Q: What does r2SCAN give for YbMnSi [Pnma] (remark: metallic, and in good metals electrons carry most of the heat)?
A: The bulk/shear modulus ratio is 1.31, the speed of sound (longitudinal) is 4.29 km/s, the transverse elastic wave velocity vt is 2.64 km/s, the mean sound speed is 2.91 km/s, the characteristic Debye temperature Θ is 324 K and the minimum phonon thermal conductivity is 0.74 W/mK.

Q: What does r2SCAN+U give for Li₄MnSbO₆ [C2]?
A: The average net Bader charge per Li atom is 0.90 e, the average net Bader charge per Mn atom is 1.81 e, the average net Bader charge per Sb atom is 3.00 e and the average net Bader charge per O atom is -1.40 e.